First-principles data

crystal & case & functional & remark & result \\
\hline
hydroxylated (001) face of monoclinic-phase HfO$_2$ bearing 7.6 bridging OH groups per square nanometer & surface O atom (bonded to H and 2 Hf; 0.2 Å below the adsorbate-free surface's top heavy atom) beside reacted NF3 (split into NO (with O from the slab, on O) and 3 × F (on Hf)), adsorption density 0.95 nm⁻² & PBEsol ΔSCF on r²SCAN+rVV10 geometries & its lab check passed, but had no case like this; other products may be lower & binding energy E$_b$ of the oxygen 1s level with respect to the vacuum level of the surface without adsorbates (calibrated to one measured line) 537.49 eV; O 1s CLS relative to the substrate component 2.08 eV \\
hydroxylated α-Al2O3(0001), with 15.3 bridging OH per nm² & O atom (in a molecule with no bond to the surface; bonded to C; one of 6 alike) of intact adsorbed dicobalt hexacarbonyl tert-butylacetylene, coverage 0.73 per nm² & r²SCAN ΔSCF on r²SCAN+rVV10 geometries & its lab check passed, but had no case like this; less sure, as electrons probably drifted into a level that the hole pulls down & binding energy E$_b$ of the oxygen 1s level with respect to the vacuum level of the surface without adsorbates (calibrated to one measured line) 538.60 eV; O 1s CLS relative to the substrate component 4.36 eV; O 1s final-state shift vs. the substrate line -0.04 eV \\
bare monoclinic ZrO2(-111) & surface O atom (bonded to H and 2 Zr; donating an H bond to O; level with the adsorbate-free surface's top heavy atom) beside reacted tBuOH (split into C4H9O (on Zr) and H (on O)), coverage 0.75 per nm² & HSE06 ΔSCF on r²SCAN+rVV10 geometries & its lab check passed, but had no case like this; other products may be lower & binding energy E$_b$ of the oxygen 1s level with respect to the vacuum level of the surface without adsorbates (calibrated to one measured line) 536.37 eV; O 1s CLS relative to the substrate component 1.20 eV \\
hydroxylated (0001) surface of wurtzite ZnO with 5.6 bridging OH groups per nm² & O atom (bonded to C; accepting an H bond from O) of intact adsorbed acetylacetone (enol), adsorption density 0.92 nm⁻² & PBEsol ΔSCF on r²SCAN+rVV10 geometries & the slab has an unscreened polarization field; the slab's own field lowers the top's lines by roughly 0.2 eV against the substrate's; at best metastable, as a reacted form is lower; a bond of the surface opens & binding energy E$_b$ of the oxygen 1s level with respect to the vacuum level of the surface without adsorbates (calibrated to one measured line) 534.70 eV; O 1s CLS relative to the substrate component 1.18 eV \\
α-cristobalite SiO2(101) with 2.4 OSiMe3 and 2.4 OH per nm² & O atom (in a molecule with no bond to the surface; bonded to H and C; donating an H bond to O) of intact adsorbed tBuCOOH, coverage 0.61 per nm² & r²SCAN ΔSCF on r²SCAN+rVV10 geometries & its lab check passed, but had no case like this; one of several forms of this termination; at best metastable, as a reacted form is lower & binding energy E$_b$ of the oxygen 1s level with respect to the vacuum level of the surface without adsorbates (calibrated to one measured line) 538.46 eV; O 1s CLS relative to the substrate component 1.20 eV; initial-state contribution to the O 1s core-level shift relative to the substrate peak 1.04 eV; O 1s final-state shift vs. the substrate line 0.16 eV \\
anatase TiO$_2$(001) hydroxylated to 4.7 terminal OH groups/nm² & surface O atom (bonded to Ti, and to Ti of the adsorbate; 0.3 Å above the adsorbate-free surface's top heavy atom) beside the adsorbed product of the step O-Ti(OEt)3* + H2O → O-Ti(OH)(OEt)2* + EtOH (earlier: Ti(OEt)4 monomer binds at O-H and loses OEt as EtOH), adsorption density 0.78 nm⁻² & PBEsol ΔSCF on r²SCAN+rVV10 geometries & its lab check passed, but had no case like this; the real surface's full reconstruction is left out; the product may have lower forms & binding energy E$_b$ of the oxygen 1s level with respect to the vacuum level of the surface without adsorbates (calibrated to one measured line) 535.42 eV; O 1s CLS relative to the substrate component -0.27 eV \\
clean (0001) surface of hexagonal La$_2$O$_3$ & surface O atom (bonded to O and 3 La; 1.5 Å below the adsorbate-free surface's top heavy atom) beside reacted XeF2 (split into Xe (on La) and 2 × F (on La)), adsorption density 0.83 nm⁻² & PBEsol ΔSCF on r²SCAN+rVV10 geometries & its lab check passed, but had no case like this; other products may be lower; a little less sure, as it converged slowly & binding energy E$_b$ of the oxygen 1s level with respect to the vacuum level of the surface without adsorbates (calibrated to one measured line) 536.32 eV \\